| compound | space group | functional | calculated VBM–CBM gap [eV] |
|---|---|---|---|
| Cs₂PuBr₆ | P3̄m1, No. 164 | HISS | 2.9 |